Calculated properties

formula; symmetry; theory; result
hexagonal Laves phase ReBe2; -; r2SCAN meta-GGA; energy of formation -0.41 eV/atom
hexagonal ScVC2; P-6m2; r2SCAN meta-GGA; net moment 0.00 μB/atom
monoclinic TaTeSe; Cm; r2SCAN+rVV10; net moment 0.00 μB/atom
hexagonal Ba2Au4H; P-6m2; r2SCAN meta-GGA; volume 24.8 Å³/atom
LaPdSi3; Cmmm; r2SCAN+rVV10; "density 5.69 g/cm³; cohesive energy 5.30 eV/atom; states at Fermi level 0.269 per eV per atom"
NaSi2BO6; P43; r2SCAN meta-GGA; energy above competing phases 24 meV/atom
orthorhombic CaInBr3; Cmcm; r2SCAN meta-GGA; net moment 0.00 μB/atom
hexagonal SrGa2O4; P6_322; a calculation of effective masses (r2SCAN on HSE06's structure, without spin-orbit coupling); "mean hole mass 4.27 mₑ; density-of-states mass of the electrons 0.38 mₑ; electron mass in the lightest direction 0.36 mₑ; electron mass in the heaviest direction 0.46 mₑ; electrons' distance to the next band at their edge 2.16 eV; density-of-states mass of the holes 9.97 mₑ"
orthorhombic CsRbPdC2; Pmn2_1; r2SCAN+rVV10; net moment 0.00 μB/atom
orthorhombic SrGa2HBr5; P2_12_12_1; r2SCAN meta-GGA; volume 31.3 Å³/atom
cubic ThPtGe; F-43m; r2SCAN, of the electrons alone; "refractive index 4.945; birefringence 0.000"
tetragonal Lu7Y2Pd5Cu2; P4mm; a learned potential, on a structure that the potential relaxed and DFT didn't; "volume by a learned potential, on a structure that it relaxed and DFT didn't 21.13 Å³ per atom; formation energy by a learned potential, on a structure that it relaxed and DFT didn't -0.662 eV per atom; energy above rivals by a learned potential, on a structure that it relaxed and DFT didn't 16 meV per atom"